Computed values

[r²SCAN+D3(BJ)] TiSnS4 (P3m1): formation energy = -1.06 eV/atom
[HSE06] Cu4Si (I4/m): formation energy = -0.05 eV/atom